1. amorphous 1:2:1 indium-gallium-zinc oxide, O atom (neighbours Ga at 1.83 Å (which has 3 O), Ga at 1.88 Å (4 O), Ga at 2.00 Å (5 O); 2.79 Å from the defect) at an O vacancy (charge +1; the missing O was bonded to 3 Ga; nearest metals Ga at 1.8 Å, Ga at 1.9 Å, Ga at 2.2 Å, Zn at 2.8 Å and Ga at 3.5 Å): LAK on r2SCAN geometries (remark: not checked against measurements; a learned potential made the glass; this form is never the stable one in HSE06) ¹⁷O Fermi contact term -55.3 MHz, oxygen-17 principal hyperfine parameter A of smallest magnitude -43.4 MHz, ¹⁷O hyperfine principal value (intermediate in magnitude) -43.8 MHz, largest-magnitude principal component of the oxygen-17 hyperfine interaction -78.7 MHz
2. amorphous 1:4:1 indium-gallium-zinc oxide, O atom (neighbours Ga at 1.86 Å (which has 3 O), Zn at 2.00 Å (4 O), Zn at 2.05 Å (5 O), In at 2.13 Å (5 O); 3.58 Å from the defect) at an O vacancy holding one H (charge 0; as H on metal; the missing O was bonded to 1 In and 2 Ga; nearest metals Ga at 1.7 Å, Ga at 1.9 Å, In at 2.4 Å, Ga at 3.4 Å and Zn at 3.5 Å): HSE06 on r2SCAN geometries (remark: not checked against measurements; a learned potential made the glass; it may ionize in a larger cell; this form is never the stable one in HSE06) ¹⁷O Fermi contact term -74.8 MHz, oxygen-17 principal hyperfine parameter A of smallest magnitude -65.3 MHz, ¹⁷O hyperfine principal value (intermediate in magnitude) -66.0 MHz, largest-magnitude principal component of the oxygen-17 hyperfine interaction -93.0 MHz
3. amorphous 4:2:3 indium-gallium-zinc oxide, O atom (neighbours Ga at 1.90 Å (which has 4 O), Zn at 1.95 Å (4 O), In at 2.13 Å (4 O); 2.39 Å from the defect) at an O vacancy with one H 3.1 Å away (charge 0; as H on metal; the missing O was bonded to 1 In, 1 Ga and 2 Zn; the metals nearest to the vacant site are Zn at 1.9 Å, In at 2.2 Å, In at 2.4 Å, Ga at 2.7 Å and Ga at 3.4 Å): LAK on r2SCAN geometries (remark: not checked against measurements; a learned potential made the glass; it may ionize in a larger cell; this form is never the stable one in HSE06) ¹⁷O Fermi contact term -42.9 MHz, oxygen-17 principal hyperfine parameter A of smallest magnitude -34.8 MHz, ¹⁷O hyperfine principal value (intermediate in magnitude) -34.9 MHz, largest-magnitude principal component of the oxygen-17 hyperfine interaction -59.1 MHz
4. a-InZnO (In:Zn = 1:2), O atom (neighbours Zn at 1.90 Å (which has 2 O), Zn at 2.00 Å (4 O), Zn at 2.07 Å (4 O), In at 2.12 Å (5 O); 2.78 Å from the defect) at an O vacancy holding one H (charge 0; as H on metal; the missing O was bonded to 1 In and 3 Zn; nearest metals Zn at 2.0 Å, Zn at 2.3 Å, Zn at 2.3 Å, In at 2.4 Å and Zn at 2.7 Å): r²SCAN (remark: not checked against measurements; a learned potential made the glass; it may ionize in a larger cell; this form is never the stable one in HSE06) ¹⁷O Fermi contact term -71.0 MHz, oxygen-17 principal hyperfine parameter A of smallest magnitude -57.0 MHz, ¹⁷O hyperfine principal value (intermediate in magnitude) -58.0 MHz, largest-magnitude principal component of the oxygen-17 hyperfine interaction -99.0 MHz
5. amorphous InGaZnO4 of low density (4.75 g/cm³), O atom (neighbours In at 2.05 Å (which has 3 O), In at 2.05 Å (5 O), In at 2.08 Å (4 O); 4.12 Å from the defect) at an O vacancy holding one H (charge 0; as H on metal; the missing O was bonded to 2 In and 1 Zn; nearest metals In at 2.1 Å, Zn at 2.5 Å, In at 2.5 Å, Zn at 2.6 Å and Zn at 3.7 Å): r²SCAN (remark: not checked against measurements; a learned potential made the glass; this form is never the stable one in HSE06) ¹⁷O Fermi contact term -57.7 MHz, oxygen-17 principal hyperfine parameter A of smallest magnitude -44.9 MHz, ¹⁷O hyperfine principal value (intermediate in magnitude) -45.4 MHz, largest-magnitude principal component of the oxygen-17 hyperfine interaction -83.0 MHz
6. amorphous 3:1:1 indium-gallium-zinc oxide, O atom (neighbours Ga at 1.85 Å (which has 3 O), Ga at 1.89 Å (4 O), In at 2.24 Å (4 O); 2.6 Å from the defect) at an O vacancy with one H 3.0 Å away (charge 0; as H on metal; the missing O was bonded to 2 In, 1 Ga and 1 Zn; the metals nearest to the vacant site are In at 2.0 Å, In at 2.1 Å, In at 2.5 Å, Zn at 2.6 Å and Ga at 3.2 Å): LAK on r2SCAN geometries (remark: not checked against measurements; a learned potential made the glass; this form is never the stable one in HSE06) ¹⁷O Fermi contact term -54.5 MHz, oxygen-17 principal hyperfine parameter A of smallest magnitude -45.8 MHz, ¹⁷O hyperfine principal value (intermediate in magnitude) -46.3 MHz, largest-magnitude principal component of the oxygen-17 hyperfine interaction -71.5 MHz
7. amorphous In-Ga-Zn oxide (In:Ga:Zn = 5:1:6), O atom (neighbours Zn at 2.03 Å (which has 4 O), In at 2.14 Å (3 O), In at 2.17 Å (5 O), In at 2.21 Å (6 O); 3.26 Å from the defect) at an O vacancy with one H 2.7 Å away (charge 0; as H on metal; the missing O was bonded to 2 In and 2 Zn; the metals nearest to the vacant site are In at 2.0 Å, Zn at 2.0 Å, In at 2.2 Å, Zn at 2.7 Å and Ga at 3.6 Å): r²SCAN (remark: not checked against measurements; a learned potential made the glass; this form is never the stable one in HSE06) ¹⁷O Fermi contact term -43.6 MHz, oxygen-17 principal hyperfine parameter A of smallest magnitude -34.8 MHz, ¹⁷O hyperfine principal value (intermediate in magnitude) -34.9 MHz, largest-magnitude principal component of the oxygen-17 hyperfine interaction -61.1 MHz
8. amorphous 10:1:1 indium-gallium-zinc oxide, O atom (neighbours Ga at 1.90 Å (which has 4 O), Zn at 2.03 Å (5 O), In at 2.20 Å (3 O), In at 2.29 Å (5 O); 4.51 Å from the defect) at an O vacancy holding one H (charge 0; as H on metal; the missing O was bonded to 3 In and 1 Ga; nearest metals Ga at 1.8 Å, In at 2.3 Å, In at 2.5 Å, In at 2.8 Å and In at 3.5 Å): r²SCAN (remark: not checked against measurements; a learned potential made the glass; it may ionize in a larger cell; this form is never the stable one in HSE06) ¹⁷O Fermi contact term -47.3 MHz, oxygen-17 principal hyperfine parameter A of smallest magnitude -36.8 MHz, ¹⁷O hyperfine principal value (intermediate in magnitude) -36.9 MHz, largest-magnitude principal component of the oxygen-17 hyperfine interaction -68.1 MHz
9. amorphous In-Ga-Zn oxide (In:Ga:Zn = 1:1:2), O atom (neighbours Ga at 1.83 Å (which has 3 O), Zn at 1.95 Å (4 O), Zn at 2.09 Å (4 O), In at 2.39 Å (5 O); 2.63 Å from the defect) at an O vacancy with one H 4.0 Å away (charge 0; as H on metal; the missing O was bonded to 2 In and 2 Zn; the metals nearest to the vacant site are Ga at 1.8 Å, In at 2.0 Å, Zn at 2.1 Å, Zn at 2.8 Å and Zn at 3.3 Å): r²SCAN (remark: not checked against measurements; a learned potential made the glass; this form is never the stable one in HSE06) ¹⁷O Fermi contact term -68.0 MHz, oxygen-17 principal hyperfine parameter A of smallest magnitude -48.0 MHz, ¹⁷O hyperfine principal value (intermediate in magnitude) -48.0 MHz, largest-magnitude principal component of the oxygen-17 hyperfine interaction -107 MHz
10. amorphous 2:1:3 indium-gallium-zinc oxide, O atom (neighbours Zn at 1.95 Å (which has 2 O), Zn at 2.06 Å (4 O), In at 2.23 Å (6 O), In at 2.28 Å (6 O); 3.77 Å from the defect) at an O vacancy holding one H (charge 0; as H on metal; the missing O was bonded to 1 In and 2 Zn; nearest metals Zn at 1.9 Å, In at 2.2 Å, Zn at 2.2 Å, In at 2.8 Å and Zn at 3.1 Å): HSE06 on r2SCAN geometries (remark: not checked against measurements; a learned potential made the glass; it may ionize in a larger cell; this form is never the stable one in HSE06) ¹⁷O Fermi contact term -68.9 MHz, oxygen-17 principal hyperfine parameter A of smallest magnitude -59.3 MHz, ¹⁷O hyperfine principal value (intermediate in magnitude) -59.7 MHz, largest-magnitude principal component of the oxygen-17 hyperfine interaction -87.7 MHz
11. Ga2O3 (amorphous), O atom (neighbours Ga at 1.82 Å (which has 4 O), Ga at 1.85 Å (3 O), Ga at 2.18 Å (5 O); 2.17 Å from the defect) at an O vacancy with one H 3.4 Å away (charge 0; as H on metal; the missing O was bonded to 3 Ga; the metals nearest to the vacant site are Ga at 2.2 Å, Ga at 2.4 Å, Ga at 2.6 Å, Ga at 3.1 Å and Ga at 3.3 Å): LAK on r2SCAN geometries (remark: not checked against measurements; a learned potential made the glass; this form is never the stable one in HSE06) ¹⁷O Fermi contact term -49.4 MHz, oxygen-17 principal hyperfine parameter A of smallest magnitude -38.4 MHz, ¹⁷O hyperfine principal value (intermediate in magnitude) -39.5 MHz, largest-magnitude principal component of the oxygen-17 hyperfine interaction -70.2 MHz
12. amorphous 2:3:1 indium-gallium-zinc oxide, O atom (neighbours Ga at 1.86 Å (which has 4 O), Ga at 1.95 Å (5 O), In at 2.13 Å (4 O); 3.25 Å from the defect) at an O vacancy holding one H (charge 0; as H on metal; the missing O was bonded to 2 In and 2 Ga; nearest metals Ga at 2.0 Å, Ga at 2.0 Å, In at 2.5 Å, In at 2.5 Å and In at 3.5 Å): LAK on r2SCAN geometries (remark: not checked against measurements; a learned potential made the glass; this form is never the stable one in HSE06) ¹⁷O Fermi contact term -55.5 MHz, oxygen-17 principal hyperfine parameter A of smallest magnitude -46.2 MHz, ¹⁷O hyperfine principal value (intermediate in magnitude) -46.5 MHz, largest-magnitude principal component of the oxygen-17 hyperfine interaction -73.9 MHz
13. amorphous In-Ga oxide (In:Ga = 1:2), O atom (neighbours In at 2.06 Å (which has 6 O), In at 2.10 Å (5 O), In at 2.31 Å (6 O); 3.85 Å from the defect) at an O vacancy holding one H (charge 0; as H on metal; the missing O was bonded to 1 In and 2 Ga; nearest metals Ga at 1.8 Å, Ga at 1.9 Å, In at 2.5 Å, In at 3.3 Å and Ga at 3.4 Å): r²SCAN (remark: not checked against measurements; a learned potential made the glass; this form is never the stable one in HSE06) ¹⁷O Fermi contact term -44.5 MHz, oxygen-17 principal hyperfine parameter A of smallest magnitude -33.6 MHz, ¹⁷O hyperfine principal value (intermediate in magnitude) -33.7 MHz, largest-magnitude principal component of the oxygen-17 hyperfine interaction -66.2 MHz
14. a-InGaO (In:Ga = 2:1), O atom (neighbours In at 2.14 Å (which has 3 O), In at 2.18 Å (5 O), In at 2.19 Å (6 O), In at 2.39 Å (6 O); 2.81 Å from the defect) at an O vacancy holding one H (charge 0; as H on metal; the missing O was bonded to 2 In and 2 Ga; nearest metals Ga at 1.9 Å, Ga at 2.1 Å, In at 2.2 Å, In at 2.6 Å and Ga at 3.4 Å): LAK on r2SCAN geometries (remark: not checked against measurements; a learned potential made the glass; the structure isn't a minimum in HSE06; it may ionize in a larger cell; this form is never the stable one in HSE06) ¹⁷O Fermi contact term -92.0 MHz, oxygen-17 principal hyperfine parameter A of smallest magnitude -78.0 MHz, ¹⁷O hyperfine principal value (intermediate in magnitude) -78.0 MHz, largest-magnitude principal component of the oxygen-17 hyperfine interaction -121 MHz
15. In2O3 (amorphous), O atom (neighbours In at 2.21 Å (which has 6 O), In at 2.28 Å (6 O), In at 2.30 Å (5 O), In at 2.32 Å (4 O); 2.46 Å from the defect) at an O vacancy with one H 3.3 Å away (charge 0; as H on metal; the missing O was bonded to 3 In; the metals nearest to the vacant site are In at 1.6 Å, In at 2.1 Å, In at 2.4 Å, In at 3.1 Å and In at 3.8 Å): HSE06 on r2SCAN geometries (remark: not checked against measurements; a learned potential made the glass; this form is never the stable one in HSE06) ¹⁷O Fermi contact term -42.3 MHz, oxygen-17 principal hyperfine parameter A of smallest magnitude -31.0 MHz, ¹⁷O hyperfine principal value (intermediate in magnitude) -31.5 MHz, largest-magnitude principal component of the oxygen-17 hyperfine interaction -64.5 MHz